First-principles data

V_O–v_Al in corundum (Al₂O₃) (charge -1) was studied in r2SCAN (remark: such values missed their lab check, which had only other elements), where its defect-induced change in the 2p binding energy of one aluminum atom 2.3 Å from the center of the defect (initial-state model, relative to the perfect crystal) equals -0.23 eV, its defect-induced change in the 2p binding energy of one aluminum atom 2.7 Å from the center of the defect (initial-state model, relative to the perfect crystal) equals 0.17 eV, its defect-induced change in the 2p binding energy of one aluminum atom 2.8 Å from the center of the defect (initial-state model, relative to the perfect crystal) equals 0.14 eV, its defect-induced change in the 2p binding energy of one aluminum atom 2.9 Å from the center of the defect (initial-state model, relative to the perfect crystal) equals -0.91 eV, its defect-induced change in the 2p binding energy of one aluminum atom 3.0 Å from the center of the defect (initial-state model, relative to the perfect crystal) equals -1.18 eV and its defect-induced change in the 2p binding energy of one aluminum atom 3.4 Å from the center of the defect (initial-state model, relative to the perfect crystal) equals -1.02 eV.

one Cu atom on free-standing monolayer 1H-MoS2 with two S vacancies, one in each face and as close as they can be, at 2% biaxial tension (where it lands, in a periodic sheet of 79 atoms) was studied in r2SCAN+rVV10, where its absolute HOMO level on the vacuum scale, atom side equals -5.32 eV and its LUMO level, with the atom-side vacuum level as zero equals -4.83 eV.

Within HSE06, the point defect P_N in beta-Si₃N₄ (on the N site with 3 Si neighbours at a mean 1.74 Å, net spin 0 μB at charge 0 and 1 μB at charge -1) (remark: one charge is never the lowest (negative U)) is found to have an ε(−1/0) − Ev of 5.30 eV and an Ec − ε(−1/0) of 0.46 eV.

Within ωB97M-V//ωB97X-D3(BJ), the reaction TeH(NCO)(g) → TeH(g) + NCO(g) (remark: not checked against measurements) is found to have a bond dissociation energy at 0 K of 2.36 eV.

The point defect Mn_Si in diamond cubic Si (Fd3̄m, cubic) (charge 0, spin 3/2, about C3v symmetry, nucleus: Si with 4 Si at 2.36 to 2.37 Å, 5.94 Å from the atom with the most spin, mean of 6 alike) was studied in HSE06 (remark: may be spin-contaminated; the isotropic part lacks core polarization), where its A_iso(²⁹Si) equals 3.05 MHz and its anisotropic ²⁹Si hyperfine constant b (A∥ = a + 2b) equals 1.07 MHz.

a shorted capacitor of polar (Pca21) Hf0.5Zr0.5O2 (001) between W(110) electrodes (8 cation planes thick, ordered alloy, bcc W strained to fit the film, abrupt single-domain model, polarization counted from cubic fluorite, with 1/2 O removed and 1/2 F added for each outermost cation at its top interface, polarized away from the top interface) was studied in r2SCAN+rVV10 (remark: not checked against measurements), where its out-of-plane polarization Pz of the film's central structure, evaluated at zero field with cubic fluorite as the reference equals 61.1 μC/cm2, its displacement field D in the middle of the film equals 62.4 μC/cm2, its εzz at the film center (relative to bulk at the same in-plane lattice) equals -0.3 % and its avg. out-of-plane polar cation–anion offset (bulk) equals 0.29 Å.

One Cl2 molecule in amorphous Si4O5N2 (at one cell's lowest site, centred 2.72 Å from the nearest atom of the undisturbed glass, closest contact Cl to O 2.82 Å) was studied in rev-vdW-DF2 on r2SCAN+rVV10 geometries (remark: not checked against measurements; a learned potential made the glass; for the intact gas, which may also react with the glass), where its energy of solution from the gas phase (negative if energetically favourable) equals 0.21 eV.

Within ωB97M-V//r2SCAN+rVV10, the reaction Zn* + pyridine(g) → Zn(py)* (py = pyridine) at a top Zn atom (originally bonded to 4 F and 1 O) on surface-fluorinated wurtzite ZnO(101̄0), θ(F) = 11.9 nm⁻² (1.34 nm² cell) (remark: not checked against measurements; a state may be metastable; the surface is metastable, as it has a lower form) is found to have a reaction energy of the ligand's uptake of -1.31 eV.